First-principles data

When the gas-phase dissociation NbCl4(OtBu)⁺ → NbCl4 + OtBu⁺ (rearranged) is calculated with ωB97M-V//ωB97X-D3(BJ) (remark: not checked against measurements; the ion is at best metastable), the dissociation energy at 0 K is -0.27 eV.